Simulation summary

formula & case & theory & remark & transition level above valence band of orthorhombic Hf0.5Zr0.5O2 (+2/+1) [eV] \\
\hline
missing oxygen atom near the interface of o-Hf₀.₅Zr₀.₅O₂(100) on a-SiO₂ & at a depth of 0.6 Å in amorphous SiO₂ from interface 1, with 1 Hf and 1 Si nearest neighbors & HISS & one site in one model; a metastable level in HSE06; includes a wider rearrangement of the stack; not converged with the cell's size; the same calculation in HSE06 missed its lab check & 6.26 \\